DFT results

Q: What does r²SCAN+rVV10 give for the reaction NH3(g) → NH2* + H* (dissociative adsorption; NH2 goes to the Al atom and H to the N atom) at two top atoms that face each other across a trough (bare Al and bare N) on AlN(10-10) surface without adsorbates (1.23 nm² cell)?
A: The d(N–Al) at the TS (bond formed) is 1.92 Å, the d(H–N) at the TS (bond formed) is 1.33 Å, the d(N–H) at the TS (bond cleaved) is 1.31 Å and the νi(TS), lower bound is 1099 cm-1.